DFT results

compound; space group; method; remark; hole effective mass (harmonic mean over directions) [m_0]
Al5GaN6; Pm; GGA-PBEsol; doubtful; 0.641